Simulation summary

With r²SCAN with HSE06 band edges, we obtain for La at the Ca position (LaCa) in Ca1 In2 O4 (space group Fd-3m, no. 227) (in the growth that favours it most) (remark: further charges may be stable) a formation energy with Fermi level at valence band top (charge +1) of -2.66 eV and a formation energy with Fermi level at valence band top (charge 0) of 0.85 eV.